According to DD-r²SCAN, an In–Si defect pair (In_Si–Siᵢ) in c-Si (lowest formation energy configuration for each q) has a V_rel (q = 0) of 20.3 Å^3, a lowest (most negative or least positive) strain derivative of the formation energy among defect orientations, (001) biaxial tension, q = 0 of -164 meV/%, an upper bound over defect orientations of the formation energy change per unit tensile biaxial strain in the (001) plane, defect charge 0 of -147 meV/%, a strain sensitivity of the defect formation energy under [110] uniaxial tensile stress, signed minimum over orientations (q = 0) of -102 meV/% and a highest slope of formation energy vs. tensile strain among defect orientations, uniaxial stress along [110], charge 0 of -44 meV/%.

At the DD-r²SCAN level, Os on Hf's site in monoclinic HfO2 [P21/c] (in its lowest form at each charge) (remark: not checked against measurements) shows an Ω_rel for q = +1 with E_F at the valence-band maximum of -1.9 Å^3 and a relaxation volume of the defect with charge +1, electron chemical potential at the CBM of -0.7 Å^3.

At the DD-r²SCAN level, a W-for-Si substitution (WSi) in 4H-SiC [P6₃mc, hexagonal] (lowest formation energy configuration for each q) (remark: not checked against measurements) shows an Ω_rel for q = +1 with E_F at the valence-band maximum of 6.5 Å^3, a relaxation volume of the defect with charge +1, electron chemical potential at the CBM of 6.9 Å^3, a slope of defect formation energy vs. (001) biaxial tensile strain, charge state +1, Fermi level at VBM of -247 meV/%, a minimum ∂E_form/∂ε over orientations, uniaxial tension along [100] with lateral relaxation, charge state +1, Fermi level at E_v of -107 meV/% and a formation energy change per unit tensile strain under [100] uniaxial stress, highest value over orientations, q = +1, E_F at the valence band maximum of -81 meV/%.

According to HSEsol, a Li-for-Ga substitution (LiGa) in beta-Ga₂O₃ (lowest formation energy configuration for each q) (remark: not checked against measurements) has an Ω_rel for q = -1 with E_F at the valence-band maximum of 1.3 Å^3 and a relaxation volume of the defect with charge -1, electron chemical potential at the CBM of -5.8 Å^3.

At the r²SCAN level, substitutional Ge (GeC) in cubic diamond (C) (lowest formation energy configuration for each q) shows a V_rel (q = 0) of 11.0 Å^3, a rate of change of formation energy with (001) in-plane biaxial tensile strain at charge 0 of -555 meV/% and a ∂E_form/∂ε for [110] uniaxial loading with free lateral relaxation, tensile strain positive, charge 0 of -274 meV/%.

At the DD-r²SCAN level, a Ni-for-In substitution (NiIn) in bixbyite In₂O₃ (lowest formation energy configuration for each q) (remark: not checked against measurements) shows a V_rel (q = 0) of -9.3 Å^3.

According to DD-r²SCAN, a N–H defect pair (N_O–Hᵢ) in B1 MgO (lowest formation energy configuration for each q) (remark: not checked against measurements) has a V_rel (q = 0) of 5.2 Å^3, a rate of change of formation energy with (001) in-plane biaxial tensile strain at charge 0 of -82 meV/%, a strain sensitivity of the defect formation energy under [110] uniaxial tensile stress, signed minimum over orientations (q = 0) of -57 meV/% and a highest slope of formation energy vs. tensile strain among defect orientations, uniaxial stress along [110], charge 0 of -20 meV/%.

According to r²SCAN, the bound F–vacancy pair, with the vacancy on the Ti site, in Ti₂N [P4₂/mnm, tetragonal] (F coordination: 5 Ti + 2 N) (remark: rough, from a coarse k-mesh) has an Ω_rel of -1.3 Å^3.

According to r²SCAN, substitutional Y (YIr) in face-centered cubic Ir (remark: the same calculation in PBEsol missed its lab check) has an Ω_rel of 8.2 Å^3, a strain derivative of the formation energy under tensile biaxial strain in the (111) plane of -287 meV/% and a slope of defect formation energy vs. axial tensile strain, uniaxial stress in the [100] direction of -84 meV/%.

According to r²SCAN, interstitial N (Nᵢ) in Mo₅Si₃ [I4/mcm, tetragonal] has a defect relaxation volume (192-site supercell) of 5.6 Å^3, a shortest defect–Si distance of 1.83 Å and a Bader net charge of the nitrogen atom forming the defect of -2.13 e.

According to HSE, interstitial Pt (Ptᵢ) in wurtzite GaN [P6₃mc, hexagonal] (lowest formation energy configuration for each q) (remark: not checked against measurements) has an Ω_rel for q = +1 with E_F at the valence-band maximum of 23.1 Å^3, a relaxation volume of the defect with charge +1, electron chemical potential at the CBM of 29.2 Å^3, a slope of defect formation energy vs. (001) biaxial tensile strain, charge state +1, Fermi level at VBM of -466 meV/%, a minimum ∂E_form/∂ε over orientations, uniaxial tension along [100] with lateral relaxation, charge state +1, Fermi level at E_v of -184 meV/% and a formation energy change per unit tensile strain under [100] uniaxial stress, highest value over orientations, q = +1, E_F at the valence band maximum of -115 meV/%.

According to GGA-PBEsol, interstitial B (Bᵢ) in quartz (SiO₂) [P3₂21, trigonal] (lowest-energy structure on the migration pathway) (remark: a rival form or path lies close; not checked against measurements) has an Ω_rel for q = +3 with E_F at the valence-band maximum of -10.5 Å^3 and a relaxation volume of the defect with charge +3, electron chemical potential at the CBM of 27.0 Å^3.

At the r²SCAN (VASP) level, aluminum replacing gallium at the intrinsic stacking fault on the (111) plane in GaAs [F-43m, cubic] (charge state 0) shows a relaxation volume far from the fault of 0.2 Å^3.

At the r²SCAN (VASP) level, Ge on Al's site at the coherent twin boundary on (111) in Al3Sc [Pm-3m] (a mirror twin) shows a relaxation volume far from the fault of -0.6 Å^3.

According to r²SCAN, H trapped at a vacancy in Pd [Fm-3m] (H next to 3 Pd) (remark: run without spin, though r2SCAN would give the crystal moments; rough, from a coarse k-mesh) has an Ω_rel of -3.1 Å^3.

According to DD-r²SCAN, a Zn–Zn defect pair (ZnGa–ZnGa) in ZnGaInO₄ [P2/m, monoclinic] (cation-ordered structure, lowest-energy configuration for each charge state) (remark: not checked against measurements) has an Ω_rel for q = +1 with E_F at the valence-band maximum of 11.4 Å^3 and a relaxation volume of the defect with charge +1, electron chemical potential at the CBM of 15.0 Å^3.

At the DD-r²SCAN level, Cl on O's site next to a vacancy of O in alpha-Al2O3 [R-3c] (in its lowest form at each charge) (remark: the pair may not be bound; not checked against measurements) shows an Ω_rel for q = +2 with E_F at the valence-band maximum of 13.1 Å^3 and a relaxation volume of the defect with charge +2, electron chemical potential at the CBM of 29.2 Å^3.

According to DD-r²SCAN, Se on O's site in monoclinic ZrO2 [P21/c] (in its lowest form at each charge) (remark: not checked against measurements) has an Ω_rel for q = -1 with E_F at the valence-band maximum of 7.9 Å^3 and a relaxation volume of the defect with charge -1, electron chemical potential at the CBM of 7.6 Å^3.

At the r²SCAN level, a Cr-for-La substitution (CrLa) in hexagonal La₂O₃ [P-3m1, trigonal] (lowest formation energy configuration for each q) (remark: not checked against measurements) shows an Ω_rel for q = +1 with E_F at the valence-band maximum of -1.6 Å^3 and a relaxation volume of the defect with charge +1, electron chemical potential at the CBM of -1.3 Å^3.

At the DD-r²SCAN level, a Pd-for-Al substitution (PdAl) in wurtzite AlN (lowest formation energy configuration for each q) (remark: not checked against measurements) shows an Ω_rel for q = -1 with E_F at the valence-band maximum of 8.6 Å^3, a relaxation volume of the defect with charge -1, electron chemical potential at the CBM of 1.6 Å^3, a slope of defect formation energy vs. (001) biaxial tensile strain, charge state -1, Fermi level at VBM of -305 meV/%, a minimum ∂E_form/∂ε over orientations, uniaxial tension along [100] with lateral relaxation, charge state -1, Fermi level at E_v of -122 meV/% and a formation energy change per unit tensile strain under [100] uniaxial stress, highest value over orientations, q = -1, E_F at the valence band maximum of -102 meV/%.

According to r²SCAN, Be on Ta's site in θ-TaN [P-6m2] (remark: not checked against measurements) has an Ω_rel of -2.8 Å^3, a solute local moment of 0.1 μB, a total magnetization change on defect formation of 2.2 μB, a strain derivative of the formation energy under tensile biaxial strain in the (001) plane of 108 meV/% and a slope of defect formation energy vs. axial tensile strain, uniaxial stress in the [100] direction of 38 meV/%.

At the r²SCAN level, interstitial H (Hᵢ) in RhSi [Pnma, orthorhombic] (a further low-energy site, H surrounded by 2 Rh and 2 Si, offset 1.55 Å from the closest undisplaced Rh position) (remark: rough, from a coarse k-mesh) shows an Ω_rel of 3.4 Å^3.

According to HSE, a vacancy–H defect pair (V_P–Hᵢ) in zinc-blende GaP (lowest formation energy configuration for each q) (remark: not checked against measurements) has an Ω_rel for q = -1 with E_F at the valence-band maximum of -10.7 Å^3, a relaxation volume of the defect with charge -1, electron chemical potential at the CBM of -7.6 Å^3, a lower bound over defect orientations of the formation energy change per unit tensile biaxial strain in the (001) plane, charge -1, Fermi level at VBM of 13 meV/%, a maximum dE_f/dε over defect orientations for biaxial tensile strain in the (001) plane, q = -1, E_F at the VBM of 175 meV/%, a minimum ∂E_form/∂ε over orientations, uniaxial tension along [110] with lateral relaxation, charge state -1, Fermi level at E_v of -15 meV/% and a formation energy change per unit tensile strain under [110] uniaxial stress, highest value over orientations, q = -1, E_F at the valence band maximum of 160 meV/%.

According to r²SCAN, a Si-for-Zr substitution (SiZr) in rock-salt ZrN [Fm-3m, cubic] (remark: not checked against measurements) has an Ω_rel of -6.4 Å^3, a strain derivative of the formation energy under tensile biaxial strain in the (001) plane of 164 meV/% and a slope of defect formation energy vs. axial tensile strain, uniaxial stress in the [100] direction of 68 meV/%.